MACE-MPA-0 (machine-learned potential) predicts that a neutral S interstitial in Au2S (Pn-3m) (24-atom cell, Au-rich) has an E_form of 1.90 eV.
GGA-PBEsol predicts that the (100) surface of ZrO2 (P42/nmc) (9.0 Å film) has an ionization energy of 5.14 eV.
GGA-PBE predicts that body-centered cubic Nb (111) (6.7 Å film) (remark: doubtful: it includes the strain energy of another functional's geometry) has a surface energy σ of 2.43 J/m². In experiments on Nb (Im-3m), the mean surface energy is 2.1 J/m² (high temperature, near melting point).
r²SCAN gives Sn at the Bi position (Sn_Bi) (site 2 of 3) in a sheet of Bi3SbTe6 (1 in 6) a lattice parameter a of 4.366 Å, a b-axis lattice constant of 7.556 Å, a thickness between the outermost atoms of 7.545 Å, an average nearest-neighbor distance at the 6-coordinate dopant site of 3.100 Å and a relative variation of the area per atom of -0.475 %.
r²SCAN predicts that Al substituting for Sn (next to 4 Sn) in Sn2Si (Imma) (1 in 20) has a lattice parameter a of 4.246 Å, a b-axis lattice constant of 4.373 Å, a length of lattice vector c of 18.87 Å, an average nearest-neighbor distance at the 4-coordinate dopant site of 2.638 Å and a ΔV/V (per-atom volumes) of -1.416 %.
GGA-PBE predicts that the (10-10) surface of delafossite CuScO2 (R-3m) (5.5 Å film) has an ionization energy of 5.18 eV.
DFT-LDA predicts that CuCrSe2 (11-20) (R3m) (3.6 Å film) has a magnetic moment per atom of 0.75 μB per atom.
GGA-PBEsol gives a neutral Se vacancy defect (Vac_Se) (site 1 of 2) in Cd2SSe (P3m1) (32-atom cell) (remark: doubtful) a calculated width of the largest electronic gap close to EF of 1.067 eV.
LAK gives Tl6NbAsSe8 (P-43m) an effective mass of electrons of 0.45 m_e.
GGA-PBE gives Cu at the Mg position (Cu_Mg) in MgHf2N3I (P4/mmm) (1 in 4) a lattice parameter a of 3.163 Å, a length of lattice vector c of 10.72 Å, an average nearest-neighbor distance at the 6-coordinate dopant site of 2.314 Å and a ΔV/V (per-atom volumes) of 0.606 %.
PBE+D2 gives a neutral Se vacancy defect (Vac_Se) (site 1 of 3) in NbMoSSe3 (P3m1) (24-atom cell) an average DOS within approximately ±0.4 eV of the Fermi level of 0.290 states/eV per atom.
GGA-PBE predicts that neutral Te on the Pt site (Te_Pt) in SnPtTe4 (P2/m) (24-atom cell) has an average DOS within approximately ±0.4 eV of the Fermi level of 0.416 states/eV per atom.